compound	system	method	remark	harmonic freq. (intensity-weighted avg.) [cm^-1]
OH-terminated α-cristobalite SiO<sub>2</sub>(101) with 4.9 single Si-OH groups per nm²	band of the bend of CH bonded to two C and Hf (mixed with the C-C stretch of CH bonded to two C and Hf; the 3rd highest in wavenumber of 7 such; 3 modes per cell) at the reacting site after the step O-H* + Hf(MeCp)2Me(OMe) → O-Hf(MeCp)Me(OMe)* + MeCpH, 1.6 nm² supercell	rev-vdW-DF2	such values missed their lab check in r2SCAN+rVV10; the product may have lower forms	1045